Task: estimate the PET-MAD-S 1.6+D3(BJ) (machine-learned potential) result for a neutral silicon-on-copper antisite defect (Si_Cu) in monoclinic Cu2HgSiS2Se2 (C2) (supercell size: 32 atoms, reference: pure elements).
Answer: formation energy E_f 2.23 eV

Task: estimate the PBEsol+D3(BJ) result for a neutral gallium-on-phosphorus antisite defect (Ga_P) in CuPt-ordered GaP0.5As0.5 (R3m) (supercell size: 28 atoms, reference: pure elements).
Answer: formation energy E_f 2.41 eV

Task: estimate the PBEsol result for a neutral thallium-site vacancy (V_Tl) (14-fold site) in orthorhombic Tl3FeCl5 (Fmmm) (supercell size: 36 atoms, reference: pure elements).
Answer: formation energy E_f 0.60 eV

Q: What does r2SCAN+D4 give for a neutral Sr vacancy (10-fold site) in Sr3AlO4H (I4/mcm) (36-atom cell, from the pure elements)?
A: The formation energy E_f is 8.84 eV.

Q: What does PET-OMAD-S (machine-learned potential) give for a neutral yttrium-site vacancy (V_Y) in rhombohedral Mg3Y2Cu (R-3m) (supercell size: 24 atoms, reference: pure elements)?
A: The formation energy E_f is 1.54 eV.

Q: What does HSE06 give for a neutral germanium-site vacancy (v_Ge) in tetragonal Ti2V2GeSi (P4mm) (supercell size: 24 atoms, reference: pure elements) (remark: doubtful: it includes the strain energy of another functional's geometry)?
A: The formation energy E_f is 4.34 eV.

Task: estimate the r2SCAN result for a neutral hydrogen-site vacancy (V_H) (9-fold site) in rhombohedral BaTiH4 (R-3m) (supercell size: 42 atoms, reference: pure elements) (remark: doubtful: the cells may differ in a second way, such as a distortion that only some of them made, so their differences needn't come from the stated change).
Answer: formation energy E_f -0.75 eV

Task: estimate the r2SCAN result for a neutral carbon-site vacancy (V_C) (site 2 of 2) in monoclinic Hf4Nb2Al3C3 (C2/c) (supercell size: 24 atoms, reference: pure elements).
Answer: formation energy E_f 3.48 eV

Task: estimate the r2SCAN result for a neutral Se vacancy (site 1 of 4) in NaCr5Se8 (C2/m) (28-atom cell, from the pure elements).
Answer: formation energy E_f 2.53 eV

Task: estimate the AM05 result for a neutral cadmium-site vacancy (V_Cd) in orthorhombic K2CdSn (Cmcm) (supercell size: 32 atoms, reference: pure elements) (remark: doubtful: it includes the strain energy of another functional's geometry).
Answer: formation energy E_f 1.24 eV

Task: estimate the AM05 result for a neutral lanthanum-site vacancy (V_La) in trigonal LaCoZn (P31m) (supercell size: 27 atoms, reference: pure elements) (remark: doubtful: it includes the strain energy of another functional's geometry).
Answer: formation energy E_f 4.34 eV

Q: What does r2SCAN give for a neutral interstitial helium atom (He_i) in hexagonal MnFe6Ga (P-6m2) (supercell size: 24 atoms, reference: pure elements) (remark: doubtful: it includes the strain energy of another functional's geometry)?
A: The formation energy E_f is 5.15 eV.